Calculated properties

CsRbLa2O4 (P-6m2), -3% uniaxial strain along [1-100] | rMGGAC | median optical excitation energy 9.387 eV